Calculated properties

| Formula | System | Functional | Remark | Result |
|---|---|---|---|---|
| near-surface N diffusion into the Al-terminated Al$_3$Ta(110) slab | 1.4 N/nm², most stable site at depth ≤ 2.15 Å → most stable site at 2.15–5 Å depth | r2SCAN+rVV10 on rescaled rev-vdW-DF2 geometries | not checked against measurements | overall energy barrier without zero-point correction 1.32 eV |
| hydroxylated monoclinic HfO2(-111), with 2.3 terminal OH and 2.3 bridging OH per nm² | reaction O-H* + O-HfBr3* → (O)2HfBr2* + HBr (later ligand exchange; following O-H* + HfBr4 → O-HfBr3* + HBr; the grafted Hf is bonded to two O and one OH of the surface), 1.31 nm² cell | rev-vdW-DF2//r2SCAN+rVV10 | r2SCAN+rVV10 missed its lab check on barriers; a lower path may exist; other bonds change too; the path ends above the lowest product, and the step's own rise may be far lower; the saddle may be that of another motion | energetic span of the reaction path, desorption included (largest rise from any state to a later one) 2.21 eV |
| outward diffusion of C at the stepped Rh(211) surface | 1.4 C atoms/nm², from its most stable site 2.15 to 4.3 Å deep to that up to 2.15 Å deep | rev-vdW-DF2 | this method missed its lab check | overall energy barrier without zero-point correction 1.62 eV; ZPE correction to the activation energy -0.01 eV; pre-exponential factor k$_0$ of the rate coefficient at 300 °C 7.2e+12 s⁻¹ |
| W(110) bearing 0.9 terrace F per nm² | etch step *WOF + *F → WOF2(g) (the W is an adatom, and takes F from the terrace), 1.13 nm² surface cell | rev-vdW-DF2//r2SCAN+rVV10 | not checked against measurements; a higher saddle may lie on the way; a structure isn't fully relaxed; its electronic state is in doubt; the open-shell product is less sure | effective barrier including desorption, defined as the largest rise from any state to a later state 4.93 eV |
| hydroxylated rutile-phase SnO$_2$(110) bearing 4.7 terminal and 4.7 bridging OH groups per nm² | reaction O-H* + In(acac)3 → O-In(acac)2* + Hacac (first ligand exchange), 1.29 nm² surface cell | RPBE//r2SCAN+rVV10 | r2SCAN+rVV10 missed its lab check on barriers; sensitive to the slab's thickness; the saddle may be that of another motion | energetic span of the reaction path, desorption included (largest rise from any state to a later one) 1.48 eV |
| N in-diffusion at Ru(10$\bar{1}$5) (stepped surface) | 4.9 N/nm² (5/cell), weakest-bound adatom, surface → subsurface (≤ 2.15 Å deep), most stable site of each, rest on the surface | rev-vdW-DF2 | not checked against measurements; a lower route may have been missed | overall energy barrier without zero-point correction 1.69 eV; ZPE correction to the activation energy -0.02 eV; pre-exponential factor k$_0$ of the rate coefficient at 300 °C 7.7e+12 s⁻¹ |
| α-quartz SiO$_2$(10$\bar{1}$0) with 7.6 vicinal silanols per 100 Å² | etch step (*O)3Si(OH) + HF(g) + HF(g) → (*O)2SiF(OH) + *OH + HF(g) (HF breaking the Si-O back bond, with a second HF as the proton's relay), 1.31 nm² surface cell | HSE06-D3(BJ)//r2SCAN+rVV10 with a CCSD(T) cluster correction | r2SCAN+rVV10 missed its lab check on barriers; a better way to the gas may need less | overall reaction barrier, taken as the greatest climb from any state to a later one on the energy profile including desorption 2.63 eV |
| LaF$_3$(0001) | ligand transfer F* + AlCl(CH3)2 → CH3* + AlFCl(CH3), which hands CH3 to a top La atom (originally bonded to 9 F; already with 2 CH3 in place of as many F), 1.33 nm² surface cell | ωB97M-V//r2SCAN+rVV10 | r2SCAN+rVV10 missed its lab check on barriers; a higher saddle may lie on the way; the ligand ends on another atom | effective barrier including desorption, defined as the largest rise from any state to a later state 2.87 eV |
| inward transport of C at the Si-terminated RhSi(011) surface (MnP structure type) | b<a<c axes, C at 1.3 atoms per nm², from the minimum-energy site in the 0–2.15 Å depth range to the minimum-energy site in the 2.15–4.3 Å depth range | RPBE on rescaled rev-vdW-DF2 geometries | not checked against measurements | overall energy barrier without zero-point correction 1.20 eV |
| inward diffusion of N at the Al/Ru-terminated RuAl(110) surface | the most weakly bound atom of an adsorbed layer of 5.3 N atoms/nm² (4 per cell), with the others left on the surface, from its most stable site on the surface to that up to 2.15 Å deep | r2SCAN+rVV10 on rescaled rev-vdW-DF2 geometries | not checked against measurements; the slab may have a lower magnetic state | overall energy barrier without zero-point correction 1.47 eV |
| NH$_2$/NH-terminated β-Si$_3$N$_4$(0001) (6.0 and 6.0 nm⁻², respectively) | reaction Si-N-H* + Ti(NMe2)4 → Si-N-Ti(NMe2)3* + HNMe2 (next cycle's ligand exchange; following N-H* + SiCl4 → N-SiCl3* + HCl and then N-SiCl3* + NH3 → N-SiCl2(NH2)* + HCl and then N-SiCl2(NH2)* + NH3 → N-SiCl(NH2)2* + HCl and then N-SiCl(NH2)2* + NH3 → N-Si(NH2)3* + HCl; the grafted Si is bonded to one NH of the surface), 1.50 nm² supercell | HSE06-D3(BJ)//r2SCAN+rVV10 | r2SCAN+rVV10 missed its lab check on barriers; includes a rearrangement after desorption | overall barrier for reaction and desorption, taken as the largest uphill energy difference from any earlier to any later state 0.72 eV |
| outward diffusion of F at the Cu(111) surface | the most weakly bound atom of an adsorbed layer of 5.9 F atoms/nm² (3 per cell), with the others left on the surface, from its most stable site up to 2.15 Å deep to that on the surface | rev-vdW-DF2 | not checked against measurements; a host atom moved far off its site; metastable, as a structure with another adatom moved lies lower; a lower route may have been missed; the saddle leads to a state with another adatom moved | overall energy barrier without zero-point correction 0.07 eV |